According to r2SCAN, YCo2Zn5 [Immm] has a real dielectric function ε1(633 nm) of -15 and an imaginary permittivity ε″ at 633 nm of 25. According to r2SCAN+rVV10, Sc5Se8 [C2/m] has a real dielectric function ε1(633 nm) of 8.3 and an imaginary permittivity ε″ at 633 nm of 1.7. According to r2SCAN, UNpMnFe [F-43m] has a real dielectric function ε1(633 nm) of 3.3 and an imaginary permittivity ε″ at 633 nm of 48. According to r2SCAN, Ti2Mn3Fe [R-3m] has a real dielectric function ε1(633 nm) of -3.1 and an imaginary permittivity ε″ at 633 nm of 33. At the r2SCAN level, Y2Cu3Ga5 [Ibam] shows a real dielectric function ε1(633 nm) of 0.51 and an imaginary permittivity ε″ at 633 nm of 15. According to r2SCAN, Y6Ru2In [Immm] has a real dielectric function ε1(633 nm) of 0.78 and an imaginary permittivity ε″ at 633 nm of 21. At the r2SCAN level, Y2GaS [Cmcm] shows a real dielectric function ε1(633 nm) of -1.0 and an imaginary permittivity ε″ at 633 nm of 9.7. At the r2SCAN+rVV10 level, Ni3PdSe8 [C2/m] shows a real dielectric function ε1(633 nm) of -0.84 and an imaginary permittivity ε″ at 633 nm of 22. At the r2SCAN+rVV10 level, Cs2Pd2ThTe4 [C2/m] shows a real dielectric function ε1(633 nm) of 9.4 and an imaginary permittivity ε″ at 633 nm of 3.3. According to r2SCAN, CaPtIn6 [P4/mmm] has a real dielectric function ε1(633 nm) of -1.9 and an imaginary permittivity ε″ at 633 nm of 31. At the r2SCAN level, Ni9AlSi2 [P4/mmm] shows a real dielectric function ε1(633 nm) of -13 and an imaginary permittivity ε″ at 633 nm of 29. According to r2SCAN, LaPd2Sn2 [P21/m] has a real dielectric function ε1(633 nm) of -6.1 and an imaginary permittivity ε″ at 633 nm of 14. According to r2SCAN, YPt2Ag [P4/mmm] has a real dielectric function ε1(633 nm) of -2.8 and an imaginary permittivity ε″ at 633 nm of 30. According to r2SCAN, Rh3Zn2Sn [P-3m1] has a real dielectric function ε1(633 nm) of 2.7 and an imaginary permittivity ε″ at 633 nm of 19. According to r2SCAN, Ca5Sn4 [C2/m] has a real dielectric function ε1(633 nm) of 8.6 and an imaginary permittivity ε″ at 633 nm of 21. According to r2SCAN, CuCoSe6 [P-1] has a real dielectric function ε1(633 nm) of 9.1 and an imaginary permittivity ε″ at 633 nm of 13.